{"formula": "ZnMo2O4", "sg": "Fd-3m", "xc": "HSE06", "calculated least direct gap [eV]": 2.48}
{"formula": "Tl2CaMgCl6", "sg": "C2/m", "xc": "r2SCAN+rVV10", "calculated least direct gap [eV]": 4.45, "calculated band gap with spin-orbit coupling [eV]": 4.07}
{"formula": "YPdTeO6", "sg": "P-31c", "xc": "r2SCAN", "calculated least direct gap [eV]": 0.85, "calculated band gap with spin-orbit coupling [eV]": 0.75}
{"formula": "C12H11ClFeO", "sg": "P2_1", "xc": "HSE06", "calculated least direct gap [eV]": 3.96, "calculated band gap with spin-orbit coupling [eV]": 3.91}
{"formula": "Sc3Cu3Bi4", "sg": "I-43d", "xc": "HSE06", "calculated least direct gap [eV]": 0.70, "calculated band gap with spin-orbit coupling [eV]": 0.35, "calculated least direct gap with spin-orbit coupling [eV]": 0.46}
{"formula": "TlV3S5", "sg": "C2/m", "xc": "HSE06", "calculated least direct gap [eV]": 1.11}
{"formula": "C8H9N3", "sg": "P2_1/c", "xc": "HSE06", "calculated least direct gap [eV]": 3.82, "calculated band gap with spin-orbit coupling [eV]": 3.81}
{"formula": "Mg2HgSe3", "sg": "Cc", "xc": "GW (G0W0 from r2SCAN)", "calculated least direct gap [eV]": 2.69, "quasiparticle weight at valence top": 0.77, "quasiparticle weight at conduction bottom": 0.80, "calculated band gap with spin-orbit coupling [eV]": 2.60, "calculated least direct gap with spin-orbit coupling [eV]": 2.60}